Calculated properties

Crystal  Case  Functional  Average N–W bond length over 3 bonds to the defect N [Å]  Total spin moment m_spin [μ_B]
2H-WS2  N substituting for S, 2H polytype, at the measured lattice, charge 0, C3v symmetry  r²SCAN  2.011  1